Q: What does strained cells' levels (r2SCAN, without spin-orbit coupling) give for defect chalcopyrite ZnAl₂Se₄ (temperature: 300, bands: hse06, carriers: holes, doping: 19)?
A: The deformation potential constant for holes is 1.1 eV.